DFT-LDA gives Br₅KNa₄ in Immm a computed band gap of 3.69 eV. DD-RSH-CAM gives As₂O₂S in P1 a computed band gap of 4.28 eV. optPBE-vdW predicts that Al₂FeSc in Cmcm (no spin) has a computed band gap of 0.00 eV. HSE06 hybrid DFT predicts that Ag₂Cl₆KP in R3 (+1% biaxial strain in the (0001) plane) has a computed band gap of 3.92 eV. DFT-LDA gives C11b Cr2Al in I4/mmm (+1.5% uniaxial strain along [001]) a computed band gap of 0.00 eV. MN15-L predicts that Al₃Co₃Ni₂Ti₂ in P4mm (remark: doubtful) has a computed band gap of 0.00 eV. HSE06 hybrid DFT gives Hg2BeSTe2 in I-4m2 a computed band gap of 0.90 eV. Measurements on unstrained BiO2 (monoclinic, C2/c) find an optical gap of 2.0 eV (powder, UV-Vis diffuse reflectance). HSE06 hybrid DFT predicts that BiO₂ in C2/c (+3% biaxial strain in the (100) plane) has a computed band gap of 2.10 eV. r2SCAN meta-GGA gives C₄LuMn₄Sc in F222 (+3.6% biaxial strain in the (001) plane) a computed band gap of 0.00 eV. r2SCAN meta-GGA gives AsTaTe in Immm a computed band gap of 0.00 eV. revTPSS gives LaCoIn5 in P4/mmm a computed band gap of 0.00 eV. M06-SX gives Cd₂HgMg₃Te₆ in Cm (+1.5% uniaxial strain along [100]) a computed band gap of 1.92 eV. HSE06 hybrid DFT gives Al₇As₃P₂Sb₂ in Cm a computed band gap of 1.30 eV. LC-ωPBE predicts that orthorhombic S₂Si (+2% uniaxial strain along [001]) has a computed band gap of 9.23 eV. WC predicts that Al₂In₂NP₃ in P3m1 has a computed band gap of 0.00 eV. DFT (PBEsol) gives HfO3 in R-3m a computed band gap of 0.00 eV. PBEsol+DMFT predicts that Ca₄Mn₃Zn in Pmm2 has a computed band gap of 0.00 eV. LAK gives Ag₂O₄Sc in I4₁/a a computed band gap of 0.00 eV. HSE06+D3(BJ) gives F₄Nb in I4/mmm a computed band gap of 0.00 eV. r2SCAN meta-GGA predicts that AlIn₃N₅Y in Imm2 (on the lattice of ScIn3AlN5) has a computed band gap of 0.80 eV. TPSSh predicts that Ba₂CaSSe₃Sr in P1 has a computed band gap of 2.65 eV. r2SCAN meta-GGA gives Fe6BP2 in P-62m (no spin) a computed band gap of 0.00 eV. HSE12s gives CoTa in P4/mmm a computed band gap of 0.00 eV. r2SCAN meta-GGA predicts that LaNaO₆Zr₂ in P4/mmm has a computed band gap of 3.70 eV. vdW-DF-cx predicts that AlLa₂Ni₄Si₃ in P4̄m2 has a computed band gap of 0.00 eV. DFT (PBEsol) predicts that S₆Ta₃W in R3 (+1.6% uniaxial strain along [11-20]) has a computed band gap of 0.00 eV. HSE06 hybrid DFT predicts that BePPbSb in Cc has a computed band gap of 0.00 eV. HSE12s gives Al₂₃Ta₄ in P6₃/mmc a computed band gap of 0.00 eV. HSE06 hybrid DFT predicts that V4Co5Sb5 in I-4 (+2% biaxial strain in the (100) plane) (remark: doubtful: the step to a band edge, which was taken from another method's bands, may not hold here) has a computed band gap of 1.31 eV. r2SCAN meta-GGA gives Co₂Cu₂Ni in P1̄ (P-1 order with 50% unlike pairs) a computed band gap of 0.00 eV. r2SCAN meta-GGA gives WMo2Se6 in P-6m2 a computed band gap of 1.09 eV. HSE06 hybrid DFT predicts that CoNiPt₂ in P6̄m2 has a computed band gap of 0.00 eV.